{"compound": "outward diffusion of O at the Ni/Si-terminated NiSi(010) surface", "system": "axes b < a < c, 1.7 O atoms/nm², from its most stable site 2.15 to 4.3 Å deep to that up to 2.15 Å deep", "method": "r2SCAN+rVV10 + harmonic transition-state theory on rescaled rev-vdW-DF2 geometries and vibrations", "remark": "not checked against measurements; metastable, as a structure with a displaced host atom lies lower; rough, as the saddle is mainly a motion of other atoms; the saddle leads to a state with a displaced host atom", "log₁₀ k (T = 200 °C, k in s⁻¹)": 10.4, "log₁₀ k (T = 300 °C, k in s⁻¹)": 10.8, "log₁₀ k (T = 400 °C, k in s⁻¹)": 11.1}